{"compound": "bare amorphous HfO2 substrate", "system": "reaction RuCp2 → Ru(C5H5)* + C5H5* (RuCp2 = bis(cyclopentadienyl)ruthenium), lateral cell area: 1.19 nm²", "method": "HSE06-D3(BJ)//r2SCAN+rVV10", "remark": "not checked against measurements; one patch of a glass that a learned potential made", "ΔE, separated reactants → adsorbed products [eV]": -1.05}